hybrid DFT (HSE06) gives Ba₃Zn₃SbAs₂H₃ (R3, rhombohedral) a volume of 21.7 Å³/atom.